Simulation summary

compound, symmetry, theory, remark, result
Hf4RuAg3, #123, LDA, -, density of states within about 0.2 eV of the Fermi level 0.931 states/eV per atom
PuRuB4, #65, TM, not the ground state, net moment 0.75 μB per atom